Computed values

| Compound | Symmetry | Functional | Result |
|---|---|---|---|
| silver chromium titanium sulfide (AgCrTiS4) | #3 | DFT-r2SCAN | effective electron mass in the b direction 2.6 m_0; mn* at 8° to the bc-plane normal 2.7 m_0; electron m* at 8° relative to the c axis 12 m_0 |
| Ca2 H3 I1 | #164 | DFT-r2SCAN | effective mass of electrons in the (001) plane 1.1 m_0; electron effective mass along c 0.46 m_0 |
| cesium silver titanium oxide (CsAgTiO3) | #15 | DFT-r2SCAN | mn* at 9° to the bc-plane normal 0.32 m_0; effective electron mass in the b direction 1.3 m_0; electron m* at 9° relative to the c axis 1.8 m_0 |
| Ba1 Ni1 O8 Se2 | #148 | r2SCAN+U | effective mass of electrons in the (001) plane 0.51 m_0; electron effective mass along c 0.65 m_0 |
| Sr2RhSbO6 | P21/c | DFT-r2SCAN | effective electron mass in the b direction 1.3 m_0; mn* at 22° to the bc-plane normal 1.4 m_0; me* (2° from [10−1]) 1.4 m_0 |
| Ce5Gd2O13 | R3m | DFT-r2SCAN | effective mass of electrons in the (001) plane 8.2 m_0 |
| thallium titanium chloride (TlTi2Cl6) | #12 | r2SCAN+U+rVV10 | conduction-band effective mass along a 3.4 m_0; effective electron mass in the b direction 3.8 m_0 |
| potassium tantalum sulfide (KTaS5) | #14 | DFT-r2SCAN | me* (5° from [10−1]) 2.1 m_0; effective electron mass in the b direction 2.6 m_0; me* (4° from [101]) 3.1 m_0 |
| Ce1 Cl2 La1 O2 | #99 | r2SCAN+U | effective mass of electrons in the (001) plane 1.5 m_0; electron effective mass along c 4.3 m_0 |
| Dion–Jacobson RbLaNb2O7 | #123 | DFT-r2SCAN | effective mass of electrons in the (001) plane 0.38 m_0 |
| bismuth chromium iodide (BiCrI6) | #5 | r2SCAN+U+rVV10 | me* (9° from [101]) 0.86 m_0; effective electron mass in the b direction 2.9 m_0; me* (8° from [10−1]) 5.7 m_0 |
| copper scandium sulfide (CuScS2) | #62 | DFT-r2SCAN | effective electron mass in the b direction 0.48 m_0; electron effective mass along c 2.0 m_0; conduction-band effective mass along a 4.5 m_0 |
| F1 Mn5 O9 | #1 | r2SCAN+U+rVV10 | electron effective mass me* (4° off the b-axis) 1.3 m_0; electron effective mass in a direction tilted 11 degrees from the perpendicular to the ab plane 1.8 m_0; effective electron mass at 13° to the a direction 2.9 m_0 |
| CaMg2OsH8 | P-3m1 | DFT-r2SCAN | effective mass of electrons in the (001) plane 0.85 m_0; electron effective mass along c 0.71 m_0 |
| Cl1 Cs4 H1 Se1 | #107 | r2SCAN+rVV10 | effective mass of electrons in the (001) plane 0.38 m_0; electron effective mass along c 0.69 m_0 |
| C12H7Cl3 | #9 | r2SCAN+rVV10 | effective electron mass at 2° to the a direction 3.0 m_0; electron effective mass in a direction tilted 2 degrees from the perpendicular to the ab plane 11 m_0 |
| silver tungsten selenide (Ag2WSe4) | #121 | r2SCAN+rVV10 | effective mass of electrons in the (001) plane 2.7 m_0; electron effective mass along c 0.86 m_0 |
| thallium silver mercury chloride (TlAgHg2Cl8) | #2 | r2SCAN+rVV10 | me* (24° from [111]) 0.73 m_0; electron m* at 15° relative to the c axis 0.84 m_0; me* (6° from [1−10]) 1.3 m_0 |
| barium indium fluoride (BaIn2F8) | #12 | DFT-r2SCAN | me* (10° from [10−1]) 0.44 m_0; me* (17° from [101]) 0.52 m_0; effective electron mass in the b direction 0.53 m_0 |
| sodium magnesium zirconium telluride (Na2MgZrTe4) | #10 | r2SCAN+rVV10 | effective electron mass in the b direction 0.17 m_0; me* (2° from [101]) 0.83 m_0; effective electron mass m*e (∥ [10−1]) 7.5 m_0 |
| Ba1 Cl1 F2 Li1 | #63 | DFT-r2SCAN | conduction-band effective mass along a 0.49 m_0; electron effective mass along c 0.67 m_0; effective electron mass in the b direction 0.68 m_0 |
| As1 Cl6 Co1 Tl1 | #149 | r2SCAN+U+rVV10 | effective mass of electrons in the (001) plane 11 m_0 |
| O6 Se2 Sr1 Tl2 | #12 | r2SCAN+rVV10 | effective electron mass in the b direction 0.50 m_0; effective electron mass at 6° to the a direction 0.65 m_0; electron effective mass in a direction tilted 6 degrees from the perpendicular to the ab plane 1.2 m_0 |
| sodium chromium chloride (Na6CrCl8) | #139 | r2SCAN+U | effective mass of electrons in the (001) plane 3.6 m_0 |